DFT results

* Pd2AuMg in P4_2/mmc, no. 131: DFT-r2SCAN mean atomic volume 15.9 Å³/atom